Computed values

[derived from the RPA on formation and cohesion (on PBEsol's orbitals)] tetragonal Pb2Pt (space group I4/mcm): compound formation energy per lead atom in the random phase approximation = -0.28 eV